First-principles data

crystal	space group	case	functional	density of states within about 0.4 eV of the Fermi level [states/eV per atom]
Ta2W4Mo	R-3m	Nb(W) (next to 3 Mo, 4 Ta and 7 W), 1 out of 16	HSE06	0.351